Crystal & Symmetry & System & Method & Remark & Surface energy [J m-2] \\
\hline
rhombohedral InGeO2(01-15) & No. 166 & - & r2SCAN meta-GGA & - & 0.32 \\
cubic Ti6IrZn(210) & No. 200 & - & r2SCAN meta-GGA & - & 2.04 \\
Cu2ZnSiTe2Se2 & C2 & (101) surface & r2SCAN+rVV10 & - & 0.54 \\
monoclinic Ca2NdNbO6(001) & No. 14 & - & r2SCAN meta-GGA & - & 1.07 \\
orthorhombic Bi2GeO5(111) & No. 36 & - & r2SCAN meta-GGA & - & 0.87 \\
rhombohedral Hf2AuAl3(10-14) & No. 166 & - & r2SCAN meta-GGA & - & 1.90 \\
tetragonal Hf3Ge(210) & No. 86 & - & r2SCAN+rVV10 & - & 2.27 \\
C6O2N4F6 & P21/c & (011) surface & r2SCAN+rVV10 & - & 0.13 \\
MnIr7 & Fm-3m & (331) surface & r2SCAN meta-GGA & - & 2.80 \\
hexagonal Zr2MnFe3(20-21) & No. 194 & - & r2SCAN meta-GGA & - & 2.24 \\
monoclinic Hf5ZrN4(401) & No. 12 & - & r2SCAN+rVV10 & - & 2.49 \\
orthorhombic V5Si4(011) & No. 62 & - & r2SCAN meta-GGA & - & 2.10 \\
full-Heusler Ni2NbGa(111) & - & spin polarization neglected & DFT (PBEsol) & - & 2.10 \\
rhombohedral Ba3Lu4O9(01-12) & No. 155 & - & r2SCAN meta-GGA & perhaps lowered by a distortion & 0.93 \\
Cd4TeS3 & I-42m & (103) surface & r2SCAN meta-GGA & - & 0.53 \\
cubic La3SnC(210) & No. 221 & - & r2SCAN+rVV10 & - & 1.08 \\